r2SCAN meta-GGA run on Ni₄La₂GeP₃ (P4mm) finished: volume = 16 A^3/atom
r2SCAN meta-GGA run on NH₄CaCl₃ (Pmc2₁) finished: calculated Eg = 5.7 eV